Calculated properties

r²SCAN run on WGe2 [I4/mmm], point defect Sb_{W}, site fraction 1/9 finished: a-axis length = 3.373 angstrom, lattice parameter c = 8.317 angstrom, average distance from the impurity site to the 10 nearest atoms = 2.887 angstrom, relative change in mean atomic volume = 4.721 %
HSEsol run on MnHgTe2 [R-3m] finished: maximum local spin moment = 4.004 Bohr magnetons
rMGGAC run on Mo2S2SeTe [Cm], sheet, 1 layer finished: calculated smallest valence-to-conduction band gap at the same k-point = 1.591 eV
r2SCAN+D3(BJ) run on HfZr2S3Se3 [R3], free-standing 2D crystal, 2-layer finished: cleavage energy E_cl = 0.36 J/m^2
GGA-PBEsol run on NbW [Fd-3m], (111) surface plane, film 7.4 angstroms in thickness finished: electron work function = 3.51 eV
HISS run on HfPt4Se10 [P-3m1], point defect V_{Pt}× (site 1 of 2), 45-site supercell finished: density of states within about 0.4 eV of the Fermi energy = 0.068 states/eV per atom
optB88-vdW run on Pt5S4Se5Te [P3m1], point defect Se_{S}× (site 2 of 4), 45-site supercell finished: density of states within about 0.4 eV of the Fermi energy = 0.269 states/eV per atom
vdW-DF-cx run on cation-ordered orthorhombic ZnTiN2, vanadium at the Ti position, site fraction 1/8 finished: M_tot per cell = 1 Bohr magnetons, maximum local spin moment = 0.769 Bohr magnetons